First-principles data

Y2PdGe in P21/m | OFR2 | density of states within about 0.2 eV of the Fermi level: 0.309 states/eV per atom
C2Co5Ga in Immm, -0.5% isotropic strain within the (001) plane | DFT-PBEsol | volume: 9.3 Å³/atom
weberite-type La3NbO7 in Pnma, ε_biax = +2.4% in the (100) plane, all other strains zero | DFT-r2SCAN | static dielectric constant: 35.2
Cu6Fe2SnS8 in P-4m2, -1.5% biaxial strain in the (001) plane | DFT-r2SCAN (remark: not the ground state) | magnetic moment: 0.43 μB/atom
NaSbTe2 in R3m | DFT-HSE06 | volume: 32.0 Å³/atom
ordered CdS0.75Te0.25 in C2/m | DFT-r2SCAN | density of states within about 0.2 eV of the Fermi level: 0.086 states/eV per atom
BiMg2O6Sc in R3 | MACE-MPA-0 (machine-learned potential) (remark: without LO-TO splitting) | highest zone-center phonon: 608 cm-1
AuInSe2 in R-3m | DFT (LDA) | formation energy: -0.21 eV/atom
Zr5Ge in P-62m | DFT (LDA) (remark: doubtful: it includes the strain energy of another functional's geometry) | formation energy: -0.18 eV/atom
CaN3Ru in Cmcm | DFT-PBEsol | volume: 13.4 Å³/atom
VTaFe4 in F-43m | DFT-r2SCAN | Poisson's ratio (Hill average): 0.247 | longitudinal speed of sound in a polycrystal: 5.742 km/s | transverse speed of sound in a polycrystal: 3.327 km/s | elastic Debye temperature: 467.9 K
C3Ga2Ta5 in R-3m | DFT-PBEsol | formation energy: -0.61 eV/atom
Cu2F12Mg in P-4m2, pressure: 2 GPa | r²SCAN+D3(BJ) (remark: doubtful) | electron effective mass: 0.71 m_e
CdSnTe4Zn2 in Aem2 | AM05 | electron effective mass: 0.23 m_e
GaHf2Ni4Zn in P-3m1, +1.6% axial strain in the [1-100] direction | DFT-HSE06 | density of states within about 0.2 eV of the Fermi level: 0.485 states/eV per atom
Se4Sn2Te2V in P3m1 | LAK (remark: doubtful: it includes the strain energy of another functional's geometry) | formation energy: -0.07 eV/atom
Cl3KTi in P63/mmc | DFT-r2SCAN | lattice constant a: 7.165 Å | lattice constant c: 5.484 Å | density: 2.633 g/cm³ | mean distance to the nearest neighbour: 2.689 Å
Co3Fe2NiPt2 in I-4m2 | HSE12 | density of states within about 0.2 eV of the Fermi level: 0.328 states/eV per atom | spin polarisation near the Fermi level: -47.06 % | largest spin moment on one atom: 3.424 μB
Al6GdY2Zn6 in Fmmm | DFT-PBEsol | longitudinal speed of sound in a polycrystal: 5.429 km/s | transverse speed of sound in a polycrystal: 3.167 km/s | elastic Debye temperature: 399.7 K
Ag4Ca2Ge3Sc in P-4m2 | DFT-HSE06 | elastic constant C33: 104.6 GPa | elastic constant C44: 26.79 GPa | Poisson's ratio (Hill average): 0.337 | longitudinal speed of sound in a polycrystal: 4.034 km/s | transverse speed of sound in a polycrystal: 2.002 km/s | elastic Debye temperature: 240.9 K
ZnCl2, sheet, +0.75% biaxial strain in its plane | HSEsol | calculated smallest direct gap: 6.173 eV
AlAu4Mg3 in I4/mmm | r²SCAN+SOC (remark: doubtful: it includes the strain energy of another functional's geometry) | formation energy: -0.57 eV/atom
Co5CuTi6 in Cmmm, -1% isotropic strain within the (100) plane | MACE-MPA-0 (machine-learned potential) | volume: 13.3 Å³/atom
Cs6RbKCu4P4 in Cm | DFT-HSE06 (remark: doubtful: it includes the strain energy of another functional's geometry) | formation energy: -0.33 eV/atom